Simulation summary

[DFT (r2SCAN)] AuCa₂P (P2₁/m, no. 11): Vzz(P) = -1.39 ×10²¹ V/m², EFG asymmetry parameter η at the P site = 0.19
[DFT (r2SCAN)] InScLi₂S₄ (P2/m, no. 10): Vzz(Sc) = 0.55 ×10²¹ V/m², EFG asymmetry parameter η at the Sc site = 0.14, Sc quadrupolar coupling magnitude = 2.91 MHz, max. NQR freq. (Sc) = 0.623 MHz, Vzz(In) = 2.37 ×10²¹ V/m², EFG asymmetry parameter η at the In site = 0.22
[DFT (r2SCAN)] CdHg₂Ti (P4/mmm, no. 123): Vzz(Ti) = 0.19 ×10²¹ V/m², EFG asymmetry parameter η at the Ti site = 0.00, Ti quadrupolar coupling magnitude = 1.13 MHz, max. NQR freq. (Ti) = 0.243 MHz, Vzz(Cd) = 7.78 ×10²¹ V/m², EFG asymmetry parameter η at the Cd site = 0.00
[DFT (r2SCAN)] Mo₂Ba₃O₉ (R3̄c, no. 167): Vzz(Ba) = 2.92 ×10²¹ V/m², EFG asymmetry parameter η at the Ba site = 0.97, Ba quadrupolar coupling magnitude = 16.7 MHz, max. NQR freq. (Ba) = 9.56 MHz, Vzz(Mo) = 8.76 ×10²¹ V/m², EFG asymmetry parameter η at the Mo site = 0.00
[DFT (r2SCAN)] RbAlF4 (Pmmn): Vzz(Al) = -2.77 ×10²¹ V/m², EFG asymmetry parameter η at the Al site = 0.02, Al quadrupolar coupling magnitude = 9.82 MHz, max. NQR freq. (Al) = 2.95 MHz
[DFT (r2SCAN)] CaSrLi₄Si₂O₈ (Pbcm, no. 57): Vzz(Sr) = 5.64 ×10²¹ V/m², EFG asymmetry parameter η at the Sr site = 0.41, Sr quadrupolar coupling magnitude = 41.6 MHz, max. NQR freq. (Sr) = 6.84 MHz, Vzz(Ca) = -3.03 ×10²¹ V/m², EFG asymmetry parameter η at the Ca site = 0.23
[r2SCAN+U] In₂FeNa₃O₆ (C2/m, no. 12): Vzz(Fe) = 1.79 ×10²¹ V/m², EFG asymmetry parameter η at the Fe site = 0.30, Vzz(In) = 5.05 ×10²¹ V/m², EFG asymmetry parameter η at the In site = 0.06, In quadrupolar coupling magnitude = 94.3 MHz, max. NQR freq. (In) = 15.7 MHz
[DFT (r2SCAN)] ZnRuSbO6 (P42nm): Vzz(Zn) = 1.12 ×10²¹ V/m², EFG asymmetry parameter η at the Zn site = 0.38, Zn quadrupolar coupling magnitude = 3.29 MHz, max. NQR freq. (Zn) = 0.961 MHz, Vzz(Ru) = 2.40 ×10²¹ V/m², EFG asymmetry parameter η at the Ru site = 0.35
[DFT (r2SCAN)] Ba4HfO6 (R-3c): Vzz(Hf) = -0.49 ×10²¹ V/m², EFG asymmetry parameter η at the Hf site = 0.00, Hf quadrupolar coupling magnitude = 39.7 MHz, max. NQR freq. (Hf) = 8.50 MHz, Vzz(O) = -1.06 ×10²¹ V/m², EFG asymmetry parameter η at the O site = 0.71
[DFT (r2SCAN)] MgCeLi₂Se₄ (P2/m, no. 10): Vzz(Ce) = -5.62 ×10²¹ V/m², EFG asymmetry parameter η at the Ce site = 0.59, Vzz(Mg) = -0.21 ×10²¹ V/m², EFG asymmetry parameter η at the Mg site = 0.83, Mg quadrupolar coupling magnitude = 1.02 MHz, max. NQR freq. (Mg) = 0.276 MHz
[DFT (r2SCAN)] arsenopyrite-type RhSb₂: Vzz(Rh) = 4.85 ×10²¹ V/m², EFG asymmetry parameter η at the Rh site = 0.89
[DFT (r2SCAN)] ZnMnY₂C (P4/mmm, no. 123): Vzz(Y) = -17.4 ×10²¹ V/m², EFG asymmetry parameter η at the Y site = 0.24, Vzz(Mn) = -17.8 ×10²¹ V/m², EFG asymmetry parameter η at the Mn site = 0.00, Mn quadrupolar coupling magnitude = 142 MHz, max. NQR freq. (Mn) = 42.6 MHz